{"formula": "zinc-blende ZnS", "sg": "F-43m", "case": "Ge on Zn's site", "xc": "DD-RSH-CAM", "distance between Ge and its nearest neighbor S in the -1 charge state [angstrom]": 2.48, "Δr(Ge) from the lattice site, q = -1 [angstrom]": 0.94}